{"formula": "3C-SiC", "sg": "F-43m", "case": "Sb-on-C substitution, charge +1", "xc": "HSE06", "interatomic separation r(Sb-Si) for the 4 Si atoms closest to Sb [Å]": 2.29, "Sb–Si stretching force constant for the 4 nearest Si neighbors [eV/Å²]": 18.9}